First-principles data

DFT-r2SCAN gives In<sub>6</sub>S<sub>7</sub> [P2<sub>1</sub>/m] an E<sub>form</sub> of -0.7 eV per atom.
r2SCAN+rVV10 gives FeIn<sub>24</sub>Si<sub>11</sub>S<sub>36</sub> [P1] an E<sub>form</sub> of -0.6 eV per atom.
HSE06+D3 predicts that Ag<sub>3</sub>InAl<sub>2</sub>Se<sub>6</sub> [I-4] has an E<sub>form</sub> of -0.6 eV per atom.
DFT-r2SCAN gives Na<sub>3</sub>W<sub>2</sub>N<sub>5</sub> [I4<sub>1</sub>] an E<sub>form</sub> of -0.6 eV per atom.